Calculated properties

gaseous LuF3; PBE0-D3(BJ); Lu-F distance (centre to ligand): 1.965 Å; intrinsic atomic orbital charge on the central Lu: 1.72 e; Bader charge on the central Lu: 2.32 e